With r2SCAN+rVV10 with HSE06 band edges, we obtain for sodium (110)/tantalum pentoxide (100) a Schottky barrier to the conduction band of 0.40 eV.